Simulation summary

Within HSE06, the B interstitial in monoclinic hafnium oxide (net spin 0 μB at charge -1 and 1 μB at charge -2) (remark: one charge is never the lowest (negative U); the host also self-traps holes; such values missed their lab check) is found to have an emission FWHM at 0 K for hole capture in charge state -2 of 0.55 eV. Within HSE06, a C-vacancy complex (C_Si–V_Si) in diamond cubic silicon in Fd-3m (net spin 0 μB at charge 0 and 1 μB at charge -1) (remark: the spin is unsure; may be a broken-symmetry spin state; such values missed their lab check) is found to have a full width at half maximum of the emission band at 0 K for electron capture at charge 0 of 0.15 eV and an emission FWHM at 0 K for hole capture in charge state -1 of 0.14 eV. Within HISS, interstitial Si in β-Si3N4 in P63/m (net spin 1 μB at charge +1 and 0 μB at charge 0) (remark: the spin is unsure; such values missed their lab check) is found to have a full width at half maximum of the emission band at 0 K for electron capture at charge +1 of 0.41 eV and an emission FWHM at 0 K for hole capture in charge state 0 of 0.51 eV. Si on the C site in 4H-silicon carbide (on the quasi-cubic site of C, net spin 1 μB at charge +1 and 0 μB at charge 0) was studied in DD-r²SCAN (remark: such values missed their lab check), where its full width at half maximum of the emission band at 0 K for electron capture at charge +1 equals 0.42 eV.